First-principles data

compound	symmetry	case	functional	remark	substitutional energy [eV]
CuInSiSe₄	I-4	B incorporated on the Si sublattice (B_Si), substitution level 1/5	hybrid DFT (HSE06)	-	2.21
Mg₂YPd	Cmcm	Pt incorporated on the Pd sublattice (Pt_Pd), substitution level 1/6	hybrid DFT (HSE06)	-	-0.73
Y₃ZnAl₂	P4/mmm	Ga incorporated on the Al sublattice (Ga_Al), substitution level 1/8	SevenNet-l3i5 (machine-learned potential)	-	-0.34
wakefieldite (yttrium vanadate)	-	Na incorporated on the Y sublattice (Na_Y), substitution level 1/6	hybrid DFT (HSE06)	doubtful: it includes the strain energy of another functional's geometry	11.75
Cr₇Se₈	C2/m	Te incorporated on the Se sublattice (Te_Se) (site 1 of 3), substitution level 1/16	MS-PBEl	doubtful: it includes the strain energy of another functional's geometry	0.89
orthorhombic perovskite lanthanum gallium oxide	-	Co incorporated on the Ga sublattice (Co_Ga), substitution level 1/8	DFT (r2SCAN)	doubtful: two programs disagree under PBEsol	2.48
Ca₂Ga₂O₅	Ima2	Pb incorporated on the Ca sublattice (Pb_Ca), substitution level 1/8	DFT (PBEsol)	-	4.60
Y₂Pd₅Cu₅	Pmmm	Zr incorporated on the Y sublattice (Zr_Y) (18-fold site), substitution level 1/4	mBEEF	doubtful: it includes the strain energy of another functional's geometry	1.38
TiPd2Zn	I4/mmm	Nb substituting for Ti, 1 in 8	DFT (r2SCAN)	-	1.27
Rb₂SrCdAs₂	P-4m2	Li incorporated on the Cd sublattice (Li_Cd), substitution level 1/4	DFT (r2SCAN)	-	0.58
ordered In₀.₈₇₅Al₀.₁₂₅Sb	P1	Pb incorporated on the In sublattice (Pb_In) (site 7 of 7), substitution level 1/14	DFT (r2SCAN)	doubtful	0.87
A15 V₃Co	-	As incorporated on the Co sublattice (As_Co), substitution level 1/8	DFT (r2SCAN)	-	-0.89
V₂PtSi₂	P4/mbm	Cr incorporated on the vanadium sublattice (Cr_V), substitution level 1/12	PET-OMat-S (machine-learned potential)	-	0.68
BaYP₂O₈	P-3m1	S incorporated on the P sublattice (S_P), substitution level 1/6	DFT (r2SCAN)	-	1.11
SrPdAgGe₂	I-4m2	Sb incorporated on the Ge sublattice (Sb_Ge), substitution level 1/10	DFT (r2SCAN)	-	-0.35
Zr₅Ga₂Sb	Fmmm	Ge incorporated on the Sb sublattice (Ge_Sb), substitution level 1/4	BEEF-vdW	-	0.23